DFT results

crystal  case  functional  result
antipolar orthorhombic (Pbca) ZrO₂ co-doped with 6.25 cat.% Mg and 12.5 cat.% Ta  stress-free, one quasi-random Zr26Ta4Mg2O64 cell  r2SCAN+rVV10  effective coordination of Ta atoms 6.6; average first-shell bond length of Ta 2.045 Å; effective coordination of Zr atoms 6.8; average first-shell bond length of Zr 2.143 Å; effective coordination of Mg atoms 6.5; average first-shell bond length of Mg 2.170 Å
non-polar orthorhombic (Pbcn) Hf0.5Zr0.5O2 with Ba on 3.12% of the cation sites and Ta on 6.25% of the cation sites  stress-free, one quasi-random Zr15Hf14Ta2BaO64 cell  r2SCAN+rVV10  effective coordination of Ta atoms 5.7; average first-shell bond length of Ta 1.994 Å; effective coordination of Hf atoms 5.8; average first-shell bond length of Hf 2.082 Å; effective coordination of Zr atoms 5.7; average first-shell bond length of Zr 2.095 Å
P21/c monoclinic phase of Hf₀.₅Zr₀.₅O₂ with Mg dopants on 3.12% of cation sites and Ta co-dopants on 6.25%  stress-free, one quasi-random Zr15Hf14Ta2MgO64 cell  r2SCAN+rVV10  effective coordination of Ta atoms 6.7; average first-shell bond length of Ta 2.046 Å; effective coordination of Hf atoms 6.7; average first-shell bond length of Hf 2.126 Å; effective coordination of Zr atoms 6.6; average first-shell bond length of Zr 2.135 Å
Mg+Ta co-substituted HfO₂ with the tetragonal P42/nmc structure (cation-site fractions: 3.12% Mg, 6.25% Ta)  stress-free, one quasi-random Hf29Ta2MgO64 cell  r2SCAN+rVV10  effective coordination of Ta atoms 5.2; average first-shell bond length of Ta 1.975 Å; effective coordination of Hf atoms 6.5; average first-shell bond length of Hf 2.131 Å; effective coordination of Mg atoms 5.5; average first-shell bond length of Mg 2.100 Å